DFT results

We ran r2SCAN on scandium tantalum carbide (ScTaC2) [No. 166] and found that its mass density is 8.871 g/cm^3, its mean NN distance is 2.246 Å, its a-axis lattice constant is 3.193 Å, its cell parameter along the c axis is 15.90 Å and its average distance from the Sc site to its 6 nearest neighbors is 2.321 Å.
When SrNa2SiSSe3 [No. 8] is calculated with r2SCAN, the mass density is 3.640 g/cm^3, the mean NN distance is 2.458 Å, the a-axis lattice constant is 7.552 Å, the lattice constant b is 10.77 Å, the cell parameter along the c axis is 6.109 Å and the conventional-cell β is 127.7 °.